Calculated properties

Compound & System & Method & Remark & Result \\
\hline
oxygen-vacancy–sulfur complex near the interface of an amorphous Al$_2$O$_3$ film on amorphous In$_3$GaZn$_2$O$_8$ & d$_{int}$ = 0.4 Å (in a-In$_3$GaZn$_2$O$_8$, from interface #1) & HSE06 & one site in one model; the passivant doesn't stay bonded at the defect; this method missed its lab check & isotropic HFCC (33S) of the atom with the largest spin population, charge state +3 17.4 MHz \\
an O vacancy with added S near the interface of amorphous SiO2 on amorphous InGaZnO4 (model 2) & 1.3 Å into the amorphous InGaZnO4 from interface 2 & HSE06 & one site in one model; its depth differs with its charge; this method missed its lab check & isotropic HFCC (33S) of the atom with the largest spin population, charge state +3 74.6 MHz \\
an O vacancy with added SH near the interface of amorphous Al2O3 on amorphous InGaZnO4 & 0.2 Å into the amorphous InGaZnO4 from interface 1 & HSE06 & one site in one model; the passivant doesn't stay bonded at the defect; this method missed its lab check & isotropic HFCC (33S) of the atom with the largest spin population, charge state +2 146.8 MHz \\
oxygen-vacancy–sulfur complex near the interface of an amorphous HfO$_2$ film on amorphous In$_2$O$_3$ & d$_{int}$ = 1.0 Å (in a-HfO$_2$, from interface #1) & HSE06 & one site in one model; this method missed its lab check & isotropic HFCC (33S) of the atom with the largest spin population, charge state +3 21.7 MHz \\
O vacancy–S complex near the amorphous Al$_2$O$_3$/bixbyite In$_2$O$_3$(001) interface & d$_{int}$ = 0.1 Å (in a-Al$_2$O$_3$, from interface #1) & HSE06 & one site in one model; this method missed its lab check & isotropic HFCC (33S) of the atom with the largest spin population, charge state +1 18.1 MHz \\